{"compound": "Al₃AsCd₃Sb₂Se₃", "space_group": "Cm", "method": "HISS", "remark": "doubtful: it includes the strain energy of another functional's geometry", "energy relative to the composition-weighted average of CdAlAsSe and CdAlSbSe in their R3m forms [meV/atom]": -0.179}